Simulation summary

rhombohedral Mo4Ta3 (R-3m, no. 166) was studied in DFT-r2SCAN, where its electron-phonon resistivity at 300 K equals 5.2 uOhm cm. Mn3Ru (Pm-3m) was studied in PET-OMat-S (machine-learned potential), where its minimum optical phonon frequency ω_min at the Γ point (imaginary modes negative) equals 153.9 1/cm. rhombohedral Hf3S2SeTe3 (R3, no. 146) ((0001) plane strained biaxially by -3%) was studied in HSE06+D3(BJ), where its theoretical band gap equals 0.00 eV. orthorhombic SnMgPSb (I212121, no. 24) was studied in DFT (LDA), where its electron effective mass m* equals 0.08 m₀. Within CHGNet 0.3.0 (machine-learned potential), In4S4TeSe (Imm2) (+4.5% shear strain between [010] and [001]) is found to have a strain energy of 0.719 meV atom⁻¹ and a shear stress of 0.170 GPa. monoclinic Mg2CaPAs (Cm, no. 8) was studied in DFT-r2SCAN, where its lattice parameter a equals 7.428 Å, its unit-cell parameter b equals 4.290 Å, its unit-cell edge length c equals 7.033 Å, its crystal density equals 2.884 g/cm3, its mean NN distance equals 2.690 Å and its average distance d_avg from Ca to the 6 nearest atoms equals 3.046 Å. A15 Mo3Al (Pm-3n) was studied in DFT-r2SCAN, where its V/N equals 15.2 Å³ per atom. Within DFT-PBEsol, CaCu2O4 (Pmna) (remark: doubtful) is found to have a static εr of 11.3. Within rev-vdW-DF2, Ta3MoSi2C2 (P3m1) is found to have a theoretical band gap of 0.00 eV. Within DFT-PBEsol, rhombohedral Y2TeSe (R3m, no. 160) (+1.5% [11-20] uniaxial strain) is found to have an average DOS within approximately ±0.2 eV of the Fermi level of 0.191 states/eV per atom, a strain energy of 1.429 meV atom⁻¹ and a longitudinal stress in uniaxial tension (+) or compression (−) of 1.220 GPa. orthorhombic NbHf2VC4 (Cmmm, no. 65) (in the unit cell of VTa2NbC4) was studied in DFT (LDA), where its average DOS within approximately ±0.2 eV of the Fermi level equals 0.383 states/eV per atom. VMoAs2 (P-3m1) was studied in DFT-HSE06, where its theoretical band gap equals 0.00 eV. monoclinic OsHBr6 (C2/m, no. 12) was studied in mBEEF, where its largest local magnetic moment (spin contribution) equals 1.804 μB. Within TASK, trigonal Ta2RbNaS4 (P-3m1, no. 164) is found to have a theoretical smallest direct gap of 1.652 eV. Within DFT-r2SCAN, hexagonal SnAuLa (P63mc, no. 186) (+2% biaxial strain in (0001), no Poisson relaxation) (remark: doubtful: the average over energy may be far from the value at the Fermi level itself, and can even change the other way) is found to have an average DOS within approximately ±0.2 eV of the Fermi level of 0.228 states/eV per atom. orthorhombic AgRuMo4W2 (Pmmm, no. 47) was studied in PET-OMAD-S (machine-learned potential), where its minimum optical phonon frequency ω_min at the Γ point (imaginary modes negative) equals 77.01 1/cm. rhombohedral AlGa3Zn2O8 (R-3m, no. 166) ((0001) plane strained biaxially by +1.5%) was studied in HSE06+BSE, where its RI at 589 nm (incl. excitons) equals 1.934. Within DFT (LDA), LiPtH (P4/mmm) is found to have an enthalpy of formation of -0.51 eV atom⁻¹. trigonal V2ZrS4Se2 (P-3m1, no. 164) was studied in rVV10, where its average DOS within approximately ±0.2 eV of the Fermi level equals 0.427 states/eV per atom, its electron spin polarization in an energy window around EF equals 80.66 %, its arithmetic mean of the Voigt and Reuss shear moduli equals 22.93 GPa, its VRH-averaged elastic modulus E equals 57.72 GPa, its stiffness matrix element C11 equals 112.7 GPa and its stiffness matrix element C12 equals 34.07 GPa. Within DFT-PBEsol, Hf4SiP (I422) is found to have a V/N of 17.7 Å³ per atom. CaHgSe2 (R-3m) was studied in PET-OMat-S+D3(BJ) (machine-learned potential) (remark: doubtful: the cell is unstable against strain in DFT), where its stiffness matrix element C11 equals 79.87 GPa, its stiffness matrix element C12 equals 53.83 GPa, its stiffness matrix element C13 equals 40.29 GPa, its stiffness matrix element C33 equals 72.78 GPa and its stiffness matrix element C44 equals -6.89 GPa. Within DFT-HSE06, orthorhombic CrB (Pnma, no. 62) is found to have an average DOS within approximately ±0.2 eV of the Fermi level of 0.459 states/eV per atom. Within r²SCAN+D3(BJ)-ATM, orthorhombic NbLu3O7 (Cmcm, no. 63) is found to have a V/N of 12.4 Å³ per atom. tetragonal Ni2RuY3 (P4/mmm, no. 123) was studied in DFT-r2SCAN, where its V/N equals 19.3 Å³ per atom.